{"formula": "MgZn4SeS2Te2", "sg": "Cm", "xc": "HSE06", "highest zone-centre vibration of the computed cell [cm⁻¹]": 333.9, "energy of mixing from MgZn4Se3Te2 and MgZn4S3Te2 in the Cm structure [meV/atom]": -5.838}
{"formula": "Li₃ClIBr", "sg": "Cc, monoclinic", "xc": "r2SCAN", "highest zone-centre vibration of the computed cell [cm⁻¹]": 364.1, "energy of mixing from Li3ClI2 and Li3ClBr2 in the Imm2 structure [meV/atom]": 3.450}
{"formula": "molybdic anhydride", "sg": "P4/ncc, tetragonal", "xc": "r2SCAN", "highest zone-centre vibration of the computed cell [cm⁻¹]": 1033}
{"formula": "Sr3MgO4", "sg": "Cmmm", "xc": "r2SCAN", "highest zone-centre vibration of the computed cell [cm⁻¹]": 506.3}
{"formula": "HfCd₂O₄", "sg": "Cmmm, orthorhombic", "xc": "MACE-MPA-0 (machine-learned potential)", "highest zone-centre vibration of the computed cell [cm⁻¹]": 662.9}
{"formula": "MnCa₂SeO₆", "sg": "I4/m, tetragonal", "xc": "r2SCAN", "remark": "not the ground state", "highest zone-centre vibration of the computed cell [cm⁻¹]": 602.1, "largest spin moment on one atom [μB]": 2.723}
{"formula": "BiLi₂Na", "sg": "Immm, orthorhombic", "xc": "SevenNet-0 (machine-learned potential)", "highest zone-centre vibration of the computed cell [cm⁻¹]": 264.2}
{"formula": "potassium hexafluoroplumbate(IV)", "sg": "P3̄m1, trigonal", "xc": "PBEsol", "highest zone-centre vibration of the computed cell [cm⁻¹]": 498.4}
{"formula": "ordered SrSnAs₀.₂₅P₀.₇₅", "sg": "Cm, monoclinic", "xc": "MACE-MPA-0 (machine-learned potential)", "highest zone-centre vibration of the computed cell [cm⁻¹]": 311.0, "energy of mixing from SrSnAs and SrSnP in the Cmcm structure [meV/atom]": 6.202}
{"formula": "In₂YCsI₆", "sg": "R3, rhombohedral", "xc": "r2SCAN", "highest zone-centre vibration of the computed cell [cm⁻¹]": 150.9}
{"formula": "lead monoselenide", "sg": "F4̄3m, cubic", "xc": "r2SCAN", "highest zone-centre vibration of the computed cell [cm⁻¹]": 136.8}
{"formula": "Na2Pt2P2SO7", "sg": "Cm", "xc": "PBEsol", "highest zone-centre vibration of the computed cell [cm⁻¹]": 1038}